Simulation summary

[DD-RSH-CAM] magnesium orthosilicate (P-3m1), Hᵢ: (+1/-1) transition level above the valence band = 6.61 eV, (+1/-1) transition level below the conduction band = 2.50 eV
[DFT-HSE06] wurtzite aluminum nitride, C(N)-V(Al) associate (remark: C_N–v_Al(+4) can rearrange into a lower defect; C_N–v_Al(+4) may not be converged; C_N–v_Al(+3) can rearrange into a lower defect; C_N–v_Al(+3) may not be converged; C_N–v_Al can rearrange into a lower defect): (+4/+3) transition level above the valence band = 0.87 eV, (+4/+3) transition level below the conduction band = 4.73 eV
[r2SCAN with HSE06 band edges] lithium tantalum niobium oxide Li₂TaNbO₆ (R3), W(Ta) (remark: further charges may be stable): unpaired electron number in the q = +1 state = 0.00, unpaired electron number in the q = 0 state = 1
[DFT-r2SCAN] RuSbAs (Pmn2₁), (100) surface, terminated by a half layer of RuSbAs, with RuSbAs beneath: WF = 4.59 eV
[r2SCAN+rVV10] magnesium mercury telluride MgHg₄Te₅ (I-4m2): formation enthalpy = -0.33 eV per atom
[r2SCAN with HSE06 band edges] magnesium metaphosphate (C2/c), F(O), Wyck. 8f, x/a = 0.03, y/b = 0.38, z/c = 0.4: luminescence band width at room temperature for capture of a hole by the defect with charge -1 = 0.97 eV
[r2SCAN+rVV10 with HSE06 band edges] magnesium cadmium zinc selenide MgCd₂ZnSe₄ (I-4), V(Cd), Wyckoff 2c, x = 0, y = 0.5, z = 0.25: unpaired electron number in the q = +2 state = 0.00, unpaired electron number in the q = -1 state = 1, unpaired electron number in the q = -2 state = 0.00
[DFT-r2SCAN] wurtzite beryllia (P6₃mc), V(O): metastable (0/-1) acceptor level above the valence band = 7.71 eV, metastable (-1/-2) double acceptor level above the valence band = 7.61 eV, metastable (-2/-3) triple acceptor level above the valence band = 8.11 eV